α-titanium in P6₃/mmc, No. 194, substitutional lithium atom by r2SCAN meta-GGA (remark: the same calculation in PBEsol missed its lab check) => principal value of the isotropic elastic dipole tensor, P (positive = expansive) -1.4 eV
AlF₃ on Mo(110) by rev-vdW-DF2 => shortest Al-Mo distance (adsorbate Al, surface Mo) 2.76 Å, shortest F-Mo distance (adsorbate F, surface Mo) 2.24 Å, maximum Al-F bond length within the adsorbate 1.77 Å
Ta_2/1T-HfS₂ (monolayer), lowest total energy among the structures sampled, no cluster-surface reaction by HSE06+D3(BJ)//r2SCAN+rVV10 (remark: the same calculation in r2SCAN+rVV10 missed its lab check; rests on an intact structure that is metastable against reacting with the surface; the program warned about an electronic state) => −E_form per atom of the adsorbed cluster, relative to isolated adatoms (positive = stable) -0.51 eV, E_(N−1) + E1 − EN (adsorbed clusters and isolated adatom) -1.03 eV, energy released per atom on forming the adsorbed cluster from free gas-phase atoms (positive if exothermic) 4.69 eV
Al₂O₃ (alumina) in R3̄c, No. 167, corundum-type, under pure shear stress along [011̄1̄] on (011̄2) by DFT (PBEsol) (remark: not checked against measurements) => engineering shear strain γm corresponding to the stress maximum 25.8 %
Cu–Br pair (neutral atoms, isolated), lowest electronic state found, unrestricted calculation by scalar-relativistic r2SCAN => expectation value of S² at a separation of 0.25 Å 2.00, expectation value of S² at a separation of 0.3 Å 0.00, expectation value of S² at a separation of 0.35 Å 0.00, expectation value of S² at a separation of 0.4 Å 0.00, expectation value of S² at a separation of 0.45 Å 6.00, expectation value of S² at a separation of 0.5 Å 2.01
S substituting for Al at the coincidence interface of Al₃Sc(111) with Ti-terminated TiN(111), ground-state solute site, one solute per 0.87 nm² of interface, lattice-matched at 1:4 surface cells with a 0° twist, TiN strained by -3.4% and -3.4% by r2SCAN meta-GGA (remark: an idealized interface, with no sites tried inside the TiN) => closest S-Ti separation at the solute atom 2.47 Å, closest S-Sc separation at the solute atom 2.80 Å, closest S-Al separation at the solute atom 2.93 Å, Hirshfeld-partitioned magnetic moment of solute S 0.00 μ_B, atomic volume of the S solute (Voronoi) 16.9 Å3
Mg-doped tetragonal (P42/nmc) ZrO₂ with Mg on 3.12% of cation sites and compensating vacancies on 1.56% of O sites, -2% biaxial strain relative to the polar phase's (111) plane, lowest-energy orientation for this phase, one Zr₃₁MgO₆₃ SQS cell by r2SCAN+rVV10 => density 6.020 g/cc, effective infrared-active mode frequency 210 cm-1
electron-attachment-induced NH₃ loss from gas-phase ScCl₃(NH₃) giving ScCl₃⁻ by PBE0-D3(BJ)//ωB97X-D3(BJ) (remark: not checked against measurements) => reaction threshold energy from thermochemistry at 0 K -0.30 eV
Sn(NMe2)4 adsorbed on fluorinated monoclinic HfO2(001), with 7.6 bridging F per nm², molecular adsorption, coverage 0.95 nm⁻² by rev-vdW-DF2//r2SCAN+rVV10 (remark: not checked against measurements; one of several forms of this termination; the surface is metastable, as it has a lower form) => energy of adsorption, negative when adsorption is favorable -2.43 eV
bare Ru(0001), Cl atom (bonded to 3 Ru of the surface) of reacted ClF3 (split into Cl (on Ru) and 3 × F (on Ru)), coverage 0.99 per nm² by r2SCAN+rVV10 (remark: other products may be lower) => shortest Cl–Ru_surf bond distance 2.45 Å, longest adsorbate–surface Cl–Ru bond 2.48 Å, height z (z = 0 at the top heavy atom of the adsorbate-free surface) 1.9 Å
Cu substituting for Ru at the coincidence interface of RuAl(110) with Ti-terminated TiN(111), substitutional at the most loosely packed Ru site, 1.64 nm² per solute, 13:21 supercell matching, rotation 11.3°, in-plane strain in TiN of 1.7% and -1.2% by r2SCAN meta-GGA (remark: not checked against measurements; an idealized interface, with no sites tried inside the TiN) => segregation energy relative to a substitutional site in bulk RuAl (negative = favorable segregation) 0.53 eV
the gas-phase dissociative electron attachment e⁻ + GaMe2(OH) → GaMe2 + OH⁻ by ωB97M-V//ωB97X-D3(BJ) (remark: not checked against measurements) => reaction threshold energy from thermochemistry at 0 K 2.94 eV
Co-doped Σ3 (111)[11̄0] coherent twin grain boundary of fcc Cu, solute in place of Cu, solute density per area 6.02 nm⁻² by r2SCAN meta-GGA (remark: the solute's site lies off the boundary plane) => minimum Co–Cu separation 2.53 Å, Bader partial charge on the Co solute 0.19 e, GB expansion along the plane normal, referenced to the clean GB 0.02 Å, magnetic moment of the Co solute 1.84 μ_B
non-crystalline In-Ga oxide of metal composition In:Ga = 1:5, In atom (bonded to 5 O; 2.76 Å from the defect) at an O vacancy holding two H (charge 0; as two H on metals; the missing O was bonded to 1 In and 3 Ga; nearest metals Ga at 2.1 Å, Ga at 2.1 Å, In at 2.3 Å, Ga at 2.8 Å and In at 3.5 Å) by r2SCAN meta-GGA (remark: such values missed their lab check, which had only other elements; a learned potential made the glass) => C_Q (e²qQ/h) of ¹¹⁵In -138 MHz, asymmetry parameter η of the electric field gradient tensor 0.52
gaseous La(OMe), name: methoxolanthanum by ωB97M-V without VV10//ωB97X-D3(BJ) (remark: not checked against measurements) => static isotropic electronic polarizability α_iso 30.5 Å3
clean Pt(111), ordered monolayer of the thiol C6H6S (R-SH → RS* + ½ H2, R = phenyl), 5 × 10¹⁴ molecules/cm², 2 per cell by optB88-vdW on rev-vdW-DF2 geometries (remark: not checked against measurements; noisy by about 0.05 eV) => φ (uncoated substrate) 5.98 eV
a 5-layer stack of WSe2 in AbA BcB CbC BaB AbA stacking, sites lettered from the bottom, anions in capitals by r2SCAN+rVV10 (remark: not checked against measurements) => average electrostatic potential at the atoms of layer 2 relative to those of layer 1 (layers numbered from the bottom) -39.4 mV, number of electrons transferred per unit area from layer 1 to layer 2 above it 1.33 ×10¹² cm⁻², average electrostatic potential at the atoms of layer 3 relative to those of layer 2 (layers numbered from the bottom) -0.9 mV, number of electrons transferred per unit area from layer 2 to layer 3 above it -0.03 ×10¹² cm⁻², average electrostatic potential at the atoms of layer 4 relative to those of layer 3 (layers numbered from the bottom) -47.7 mV, number of electrons transferred per unit area from layer 3 to layer 4 above it 1.45 ×10¹² cm⁻²
TiN(111), with a full layer of O in the places of the next N, and H on one O in three, carrying the product of O-H* + MoO2Cl2 → O-MoO2Cl* + HCl, reaction MoO2Cl* + H2 → MoHO2* + HCl, simulation cell cross-section 0.93 nm² by r2SCAN+rVV10 => d(Mo–H) of the new bond in the product 1.71 Å
SiO2 on Si(110) (model 2), Si dangling bond (backed by three Si, a centre of the Pb family) near the interface, 2.2 Å into the Si from interface 2 by HSE06 hybrid DFT (remark: one site in one model; this method failed its lab check) => vertical trap level ET − EV(Si) for charge 0 → -1 1.28 eV, lattice relaxation energy following the vertical 0 → -1 transition 0.44 eV, vertical trap level ET − EV(Si) for charge -1 → 0 0.33 eV, lattice relaxation energy following the vertical -1 → 0 transition 0.51 eV, configuration-coordinate difference ΔQ between the 0 and -1 charge states 3.3 amu^½ Å
the reaction TaCl3* → TaCl2* + Cl* on Si-terminated TaSi2(10-12) by RPBE//rev-vdW-DF2 (remark: may be bound too weakly, as this method favours another spin; the saddle is mainly another motion than the bond's breaking) => TS energy vs. gas-phase reactant -2.63 eV
zinc-blende aluminum arsenide in F4̄3m, No. 216, hydrogen in an interstitial position, charge -1, atom: As with 4 Al at 2.41 to 2.44 Å, 2.8 Å from the defect by r2SCAN meta-GGA => net Bader charge on As in the ground state -1.99 e, Δq_Bader(As) relative to the pristine bulk 0.00 e
vacuum-separated ZrO₂ (101) slab containing 5 cation planes and constructed from the non-centrosymmetric orthorhombic structure (space group Pca2_1), polar axis along c, clean surfaces, labeled by the as-cut polarization by r2SCAN+rVV10 (remark: not checked against measurements; the film left that phase as it relaxed, and what it became depends on the search) => excess normal force per unit width per face along the 5.06 Å cell edge (positive in tension) -2.47 N/m, excess stress per surface transverse to the 5.06 Å cell edge (positive values tensile) 4.14 N/m, magnitude of the excess shear stress per face along the 5.06 Å cell edge 0.85 N/m
a-SiO₂ (4.1 OH/nm²), reaction O-[C8H11O2Si]* + MoO2Cl2 → O-MoOCl2(O[C8H11O2Si])* at a full inhibitor layer of trimethoxy(phenyl)silane (bound by SiPh(OMe)3 + H* → SiC8H11O2* + CH4O; 2.1 per nm²), 1.45 nm² surface unit cell, gas-phase pressure of 10 Pa by transition-state theory on ωB97M-V//r2SCAN+rVV10 (remark: not checked against measurements; one patch of a glass that a learned potential made; the slab has a lower form; with estimated vibrations) => log10 of the first-order rate constant for reaction of the adsorbed species, in s⁻¹, at 400 °C 1.0
gas-phase dissociative electron attachment e⁻ + GeMe2F2 → GeMe2F + F⁻ by ωB97M-V//ωB97X-D3(BJ) (remark: not checked against measurements) => reaction threshold energy from thermochemistry at 0 K 2.37 eV
hafnon (hafnium silicate), hydrogen in an interstitial position, charge 0, spin 1/2, about C2 symmetry, nucleus: Hf with 8 O at 2.11 to 2.26 Å, 3.23 Å from the atom with the most spin, mean of 2 alike by DD-PBE0 on HSE06 geometries (remark: this charge is never the stable one) => Voronoi spin population of the atom 0.002 electrons
TiC (titanium carbide) in Fm3̄m, No. 225, solute Au atoms, chemical-potential range limited by precipitation of the pure elements or by vacancies forming spontaneously, without other compounds as competing phases by PBEsol on r2SCAN geometries (remark: the same calculation in r2SCAN missed its lab check) => Ti-rich equilibrium activation enthalpy of diffusion via V_C, with its most stable site as the zero of energy 2.92 eV, activation energy for C-vacancy-mediated diffusion at equilibrium under C-rich conditions, referenced to the most stable site 3.59 eV
gaseous IrCp(CO)(PH3) by ωB97M-V//PBE0-D3(BJ) => multiplicity (2S + 1) of the ground state 1
VSi₂ (vanadium disilicide) in P6₂22, No. 180, substitutional chlorine impurity at the silicon site by r2SCAN + defect scattering theory (remark: not checked against measurements; only the initial slope, as a whole at.% may add far less) => isotropic average of the dilute-limit defect resistivity per at.% 42.2 μΩ cm per at.%, dρ_0,a/dc (c → 0) 49.0 μΩ cm per at.%, specific residual resistivity along the c axis (dilute limit) 28.6 μΩ cm per at.%
dissociative electron attachment to gas-phase ReO₃H yielding ReO₂H⁻ + O by B2GP-PLYP-D3(BJ)//ωB97X-D3(BJ) (remark: not checked against measurements) => reaction threshold energy from thermochemistry at 0 K 4.49 eV
vapor-phase SiH₂Cl₂ addition to MoO₂F₂ producing MoO(SiH₂ClO)ClF₂ by r2SCAN-D4//ωB97X-D3(BJ) (remark: not checked against measurements) => enthalpy change of the reaction at 298 K -60.8 kJ mol⁻¹
amorphous In-Ga oxide (In:Ga = 1:1), O atom (bonded to 2 In and 2 Ga; 2.82 Å from the defect) at an O vacancy (charge 0; the missing O was bonded to 1 In and 2 Ga; nearest metals Ga at 1.6 Å, In at 1.6 Å, Ga at 2.7 Å, Ga at 3.0 Å and In at 3.2 Å) by LAK on r2SCAN geometries (remark: such values missed their lab check; a learned potential made the glass) => C_Q(¹⁷O) -2.31 MHz
gas-phase dissociative ionization e⁻ + ZrCl3(SMe) → ZrCl3⁺ + SMe + 2 e⁻ by CCSD(T)//ωB97X-D3(BJ) (remark: not checked against measurements) => reaction threshold energy from thermochemistry at 0 K 11.49 eV